1. AlIn3BP5 (space group Cm): r2SCAN (remark: doubtful: the cell and its end members may not have kept one structure) energy of mixing from In4BP5 and Al4BP5 in the Cm structure 5.427 meV/atom
2. monoclinic Al₂In₂BP₅ (space group Cm): rSCAN (remark: doubtful: it includes the strain energy of another functional's geometry) energy of mixing from In4BP5 and Al4BP5 in the Cm structure 7.447 meV/atom